Calculated properties

1. AlN (Fm-3m): PET-OMAD-S (machine-learned potential) shear modulus (Hill average) 222.2 GPa, Young's modulus (Hill average) 515.2 GPa, elastic constant C11 441.1 GPa, elastic constant C12 157.6 GPa, elastic constant C44 300.2 GPa, Poisson's ratio (Hill average) 0.159 [expt.: AlN (P63mc): shear modulus 137 GPa (ceramic, 298 K), Young's modulus 310 GPa (ceramic, 99.8% purity); AlN (hexagonal, P63mc): Poisson's ratio 0.25 (ceramic)]
2. Ga<sub>5</sub>PSb<sub>4</sub> (#123), under 6 GPa pressure: rev-vdW-DF2 (remark: doubtful) density of states within about 0.2 eV of the Fermi level 0.447 states/eV per atom